Calculated properties

GaN (gallium nitride), manganese–boron complex (Mn_Ga–B_Ga), charge +2, spin 1, about Cs symmetry, nucleus: Ga with 4 N at 1.94 to 2.02 Å, 3.18 Å from the atom with the most spin, mean of 2 alike by PBEsol on HSE06 geometries → ⁶⁹Ga quadrupolar coupling constant CQ 17.3 MHz, N↑ − N↓ in the atom's Voronoi cell 0.008 electrons
monoclinic gallium oxide, molybdenum substituting for gallium (Mo_Ga), charge +1, spin 1, on the Ga site with 6 O at a mean 2.00 Å, about C1 symmetry, nucleus: Ga with 6 O at 1.92 to 2.13 Å, 3.16 Å from the atom with the most spin by r2SCAN on HSE06 geometries → ⁶⁹Ga quadrupolar coupling constant CQ 11.7 MHz, N↑ − N↓ in the atom's Voronoi cell 0.008 electrons